DFT results

| Crystal | Space group | System | Functional | Remark | Result |
|---|---|---|---|---|---|
| Rh₂Al₃ | P3̄m1 | (0001) facet, 10.2 Å film | hybrid DFT (HSE06) | - | theoretical band gap Eg 0.0 eV |
| Pt₂Al₃ | P3̄m1 | tantalum at the aluminum position (6-fold site), 1 in 18 | r²SCAN-L | doubtful: it includes the strain energy of another functional's geometry | substitution energy 2.4 eV |
| VMo₁₁ | Immm | (001) facet, 13.2 Å film | hybrid DFT (HSE06) | - | work function Φ 4.6 eV |
| In₈Te₂Se₃S₃ | - | neutral tellurium vacancy (site 2 of 2) in a sheet, 32-atom cell | HISS | - | theoretical largest eigenvalue gap in the neighborhood of the Fermi level 1.290 eV; theoretical HOMO-LUMO gap 1.290 eV |
| Mg5Y6Bi | Immm | neutral Y vacancy (next to 2 Bi, 6 Mg and 6 Y), 24-atom cell, from the pure elements | DFT-PBEsol | - | ΔEf 1.4 eV |
| Ba2CuGa3Al4 | P-4m2 | neutral Ga vacancy (4-fold site), 30-atom cell, from the pure elements | PET-OMat-S (machine-learned potential) | - | ΔEf 1.2 eV |
| CsK₃Au₂Sb₂ | Pm | neutral potassium vacancy (site 2 of 3), 32-atom cell | DFT (r2SCAN) | - | net μ_spin per cell 0.998 Bohr magnetons; highest spin moment of any atom 0.081 Bohr magnetons |
| ZrVSe₄ | P2/m | - | DFT (LDA) | - | electronic density of states near the Fermi level (within about 0.4 eV) 0.608 states/eV per atom; spin polarization P close to the Fermi level 54.55 %; highest spin moment of any atom 1.022 Bohr magnetons |
| LaAgCuGe₂ | I4̄m2 | neutral antisite silver on the copper sublattice, 25-atom cell, from the pure elements | DFT-PBEsol | - | ΔEf 0.0 eV |
| BaI₄ | P1̄ | (100) facet, 17.2 Å film | DFT (r2SCAN) | - | VBM depth below vacuum 6.3 eV |
| CdGa₂Se₂Te₂ | P1 | lead at the gallium position (site 1 of 2), 10% Pb | hybrid DFT (HSE06) | - | theoretical largest eigenvalue gap in the neighborhood of the Fermi level 0.841 eV; theoretical HOMO-LUMO gap 0.684 eV; net μ_spin per cell 1 Bohr magnetons; highest spin moment of any atom 0.150 Bohr magnetons |
| SrAg₃Ga | I4mm | (100) facet, 9.4 Å film | DFT (r2SCAN) | - | E_surf 0.8 J m⁻² |
| KRuPb₂O₆ | P2₁/c | (010) facet, 9.4 Å film | DFT-PBEsol | - | nearest-neighbor distance averaged over all atoms 2.042 Å; slab thickness between the outermost nuclei 7.935 Å; minimum interatomic distance 1.773 Å |
| CuZnCr₄S₈ | I4̄m2 | neutral antisite sulfur on the chromium sublattice, 28-atom cell | PBEsol+DMFT | - | largest local d moment surviving at long times in the paramagnet 3.038 Bohr magnetons; largest unscreened (instantaneous) d-shell local moment 3.274 Bohr magnetons |
| IrCuAl₂ | Fm3̄m | lead at the aluminum position, 1 in 16 | PET-OMat-S (machine-learned potential) | - | substitution energy 3.3 eV |
| YGa₂Sb | P4/mmm | arsenic at the antimony position, 1 in 8 | DFT-PBEsol | - | electronic density of states near the Fermi level (within about 0.4 eV) 0.370 states/eV per atom |